{"compound": "TaIrCu4", "space_group": "F-43m", "method": "PBEsol", "ΔE_f [eV atom⁻¹]": -0.15}
{"compound": "SrMg2H6", "space_group": "P-31m", "method": "r2SCAN", "static ε_r": 12.9}
{"compound": "Li6PN", "space_group": "P-3m1", "system": "2 + 2 superlattice", "method": "HSE06", "calculated E_gap [eV]": 1.12}
{"compound": "L12 Ni3Fe", "space_group": "Pm-3m", "method": "r2SCAN", "ΔE_f [eV atom⁻¹]": -0.13}
{"compound": "cubic diamond (carbon)", "system": "+2.25% shear strain between [001] and [110]", "method": "AIREBO (force field)", "strain energy per atom [meV/atom]": 6.694, "stress in shear [GPa]": 16.91}
{"compound": "SrCaMn4Ge4", "space_group": "Cmmm", "method": "PBEsol+DMFT", "calculated E_gap [eV]": 0.00}
{"compound": "Pb3MgSe2Te2", "space_group": "R3m", "system": "on the lattice of Pb3CdSe2Te2", "method": "PET-MAD-S 1.6 (machine-learned potential)", "remark": "without LO-TO splitting", "ω_max(Γ) [cm-1]": 215}
{"compound": "Pd2In3", "space_group": "P-3m1", "system": "-2.4% biaxial strain in the (0001) plane", "method": "HSE03", "remark": "doubtful: the k-mesh, or the interpolation on it, may be too coarse", "strain energy per atom [meV/atom]": 9.676, "mean biaxial stress (tension positive) [GPa]": -3.110}
{"compound": "HgZn4S5", "space_group": "I-4", "system": "-0.8% biaxial strain in the (001) plane", "method": "HLE17", "calculated direct band gap [eV]": 2.459}
{"compound": "In2GaAlSb4", "space_group": "P-4m2", "method": "r2SCAN", "remark": "without LO-TO splitting", "ω_max(Γ) [cm-1]": 315}
{"compound": "Mo3Ir", "space_group": "Pm-3n", "method": "PET-OMAD-S (machine-learned potential)", "G_Hill [GPa]": 99.33, "Young's modulus (Voigt–Reuss–Hill average) [GPa]": 266.6, "second-order elastic constant C11 [GPa]": 484.9, "second-order elastic constant C12 [GPa]": 179.2, "second-order elastic constant C44 [GPa]": 73.93, "polycrystalline Poisson's ratio ν (Hill average)": 0.342}
{"compound": "YScIn2N4", "space_group": "I4/mmm", "system": "at 8 GPa", "method": "TASK", "calculated direct band gap [eV]": 1.353}
{"compound": "RuAsSe", "space_group": "P21/c", "method": "r2SCAN+rVV10+SOC", "calculated E_gap [eV]": 0.73}
{"compound": "V-phase Sc2AlSi2", "method": "r2SCAN+rVV10", "ΔE_f [eV atom⁻¹]": -0.76}
{"compound": "RbLa2TlSe4", "space_group": "P-6m2", "system": "on the lattice of RbY2TlSe4", "method": "revPBE0", "calculated direct band gap [eV]": 3.497}
{"compound": "NaMoAl2F6", "space_group": "Fm-3m", "method": "PBEsol", "total magnetic moment per atom [μB/atom]": 0.30}